crystal; case; functional; distance between the In and Cl atoms whose bond is broken in the reaction [Å]; indium-chlorine bond order from Mayer analysis for the bond that the reaction breaks; distance between the H and P atoms whose bond is broken in the reaction [Å]; hydrogen-phosphorus bond order from Mayer analysis for the bond that the reaction breaks; In-P bond distance (bond that forms during the reaction) [Å]; Mayer bond order of the new In–P bond made by the reaction
initial complex formed between InCl₃ and PH₃ in the gas phase before protolytic cleavage to In(PH₂)Cl₂ and HCl; singlet; ωB97X-D3(BJ); 2.32; 0.97; 1.41; 0.96; 2.64; 0.45